DFT results

Task: estimate the HSE result for a Si dangling bond (backed by two N and one O) with P in place of the Si near the interface of Si4O5N2 on Si(001) (4.1 Å into the amorphous Si4O5N2 from interface 1) (remark: one site in one model; this method missed its lab check).
Answer: isotropic P-31 hyperfine parameter of the atom with the largest spin population, charge -1 266.4 MHz